Calculated properties

According to rev-vdW-DF2, adsorbed PF<sub>2</sub>O on Mo(110) (remark: this method missed its lab check) has an energy of formation from H<sub>2</sub>O(g), PH<sub>3</sub>(g), HF(g) and H<sub>2</sub>(g) of -3.68 eV.

At the r2SCAN+rVV10//rev-vdW-DF2 level, adsorbed CN on Ru(10-11) (remark: the same calculation in rev-vdW-DF2 missed its lab check) shows a ΔE<sub>form</sub> with CH<sub>4</sub>, NH<sub>3</sub> and H<sub>2</sub> gases as the energy reference of 1.23 eV.